First-principles data

Formula  Symmetry  System  Theory  Remark  Result
double perovskite Ba2MnWO6  Fm-3m  gap: HSE06, wavelength: 589, thickness: 500  r2SCAN+U with independent particles and HSE06's gap, where absorption reaches 1 per μm  -  threshold energy hν for an absorption coefficient of 1 per micron 3.46 eV
Li3Rh2Bi2  R3m  (0001) surface  DFT-r2SCAN  perhaps lowered by a distortion  surface energy σ 0.63 J/m^2
orthorhombic YVO3  -  -  r2SCAN+U+rVV10  -  modulus of rigidity 95 GPa; tensile modulus 247 GPa
tetragonal Sr8Bi5Cl  I-4  -  G0W0 from r2SCAN (with r2SCAN's spin-orbit coupling added)  -  calculated smallest direct gap from G0W0 with spin-orbit coupling 0.78 eV; calculated G₀W₀+SOC gap difference E_g(direct) − E_g(fundamental) 0.00 eV
CaAl2Ge2  P-3m1  -  r2SCANh  -  heat of formation -0.49 eV atom⁻¹
tetragonal Sc4GaTe  P4/nmm  -  r2SCAN+rVV10  -  modulus of rigidity 44 GPa; tensile modulus 110 GPa
tetragonal Ca4MgO5  I4  -  DD-r2SCANH  -  calculated band gap 7.18 eV
tetragonal TiSn2O6  P4_2/mnm  (110) slab  DFT-r2SCAN  -  H2 adsorption energy ΔE_ads in the molecular state from r2SCAN -0.17 eV